DFT results

At the RPBE on rescaled rev-vdW-DF2 geometries level, Sb in place of one Si atom 0.6 Å below the Si-terminated hexagonal MoSi2(10-11) surface (remark: the same calculation in rev-vdW-DF2 missed its lab check on pure metals) shows a ΔE for host + SbH₃(g) → host with Sb in place of one Si + 3/2 H₂(g) + Si(s) of -1.35 eV and an impurity segregation energy, E(this site) − E(same site type 4.5 Å deep) of -2.53 eV. According to BEEF-vdW on rescaled rev-vdW-DF2 geometries, Ni in place of one Ti atom 5.1 Å below the Si/Ti-terminated TiSi(210) surface (axes b < c < a) (remark: the same calculation in rev-vdW-DF2 missed its lab check on pure metals) has a substitution energy E_sub (Ni from FM bulk Ni, Ti to bulk Ti) of 2.09 eV. At the BEEF-vdW on rescaled rev-vdW-DF2 geometries level, substitutional Ga on the Ta site 0.9 Å below the N-terminated ε-TaN(101̄1) surface (remark: the same calculation in rev-vdW-DF2 missed its lab check on pure metals; metastable, as a structure with a displaced host atom lies lower) shows a ΔE for host + GaH₃(g) → host with Ga in place of one Ta + 3/2 H₂(g) + Ta(s) of 0.91 eV and an impurity segregation energy, E(this site) − E(same site type 3.3 Å deep) of -1.07 eV. According to r²SCAN+rVV10 on rescaled rev-vdW-DF2 geometries, Ag substituting for one Sc atom at a depth of 2.6 Å in Sc-terminated ScSi(010) (axis convention c < a < b) (remark: the same calculation in rev-vdW-DF2 missed its lab check on pure metals) has a substitutional formation energy E_form (Ag supplied by solid silver, Sc removed to solid scandium) of 2.75 eV and an impurity segregation energy, E(this site) − E(same site type 4.8 Å deep) of -0.01 eV.